optB86b-vdW run on bilayer of H-WSTe (Te-W-S from the bottom) on WSe2 in AbA AbA stacking, stacking notation starts at the bottom, capitals mark anions, common in-plane lattice imposed on the layers (remark: not checked against measurements) finished: change in electrostatic potential from the bottom vacuum to the top vacuum = -1337.3 mV
HSE06-D3(BJ) on r2SCAN+rVV10 geometries run on bilayer of GaSe-type Ga2SSe (Se-Ga-Ga-S from the bottom) on H-MoTe2 in AbA CaaC stacking, stacking notation starts at the bottom, capitals mark anions, common in-plane lattice imposed on the layers (remark: not checked against measurements) finished: change in electrostatic potential from the bottom vacuum to the top vacuum = -137.1 mV
HSE06-D3(BJ) on r2SCAN+rVV10 geometries run on a bilayer of MoSSe (Se-Mo-S from the bottom) on WSe2 in AbA BaB stacking, sites lettered from the bottom, anions in capitals, strained to a common lattice (remark: not checked against measurements) finished: change in electrostatic potential from the bottom vacuum to the top vacuum = -797.3 mV
optB86b-vdW run on single-layer HfSe2 capped with an oppositely oriented PtSe2 monolayer in the AbC AcB arrangement, stacking notation starts at the bottom, capitals mark anions, common in-plane lattice imposed on the layers (remark: not checked against measurements) finished: change in electrostatic potential from the bottom vacuum to the top vacuum = -36.5 mV, rigid-layer shear mode frequency = 14.2 1/cm, interlayer breathing mode of rigid layers = 27.4 1/cm